formula & symmetry & functional & remark & result \\
\hline
cubic InRhLi2 & F-43m, #216 & DFT (r2SCAN) & - & one-dimensional rms displacement of Li atoms at 0 K 0.090 angstrom; one-dimensional rms displacement of Rh atoms at 0 K 0.041 angstrom; one-dimensional rms displacement of In atoms at 0 K 0.040 angstrom \\
rhombohedral ordered Sr0.5Ca0.5F2 & R-3m, #166 & DFT (r2SCAN) & - & electron Fröhlich coupling constant 3.84; conduction-band polaron binding energy 212 meV; polaron mass for electrons 1.3 m_0; αh 9.82; average energy of the polar longitudinal-optic modes 52 meV \\
orthorhombic YF3 & - & DFT (r2SCAN) & - & slope of the VB edge energy vs. temperature at T = 300 K in a fixed cell 1.03 meV/K; fixed-lattice zero-point renormalisation of the valence band edge 639 meV; valence band edge shift at 300 K (fixed lattice) 820 meV \\
Sr4Bi2O & I4mm & r2SCAN and r2SCAN+rVV10 & signs depend on the cell's orientation & purely electronic Pockels coefficient r13 0.51 pm/V; purely electronic Pockels coefficient r51 0.56 pm/V; purely electronic Pockels coefficient r33 -0.41 pm/V \\
triclinic ordered CaZr0.5Ti0.5GeO5 & P-1, #2 & DFT (r2SCAN) & - & V/N 12.6 Å³/atom \\
triclinic V2Cu3Bi4O14 & P-1, #2 & DFT (r2SCAN) & - & E_f -1.59 eV atom⁻¹ \\
cubic SnZrBa2O6 & Fm-3m, #225 & DFT (r2SCAN) & without LO-TO splitting & highest-frequency Γ mode without LO–TO splitting 776 cm^-1 \\
Ba2ZnO3 & C2/c & hybrid DFT (HSE06) & - & high-frequency dielectric constant 3.79; refraction index 1.95; birefringence δ 0.040; below-bandgap Fresnel reflectance 0.103; clamped-ion polarisability 12.0 Å³ per formula unit \\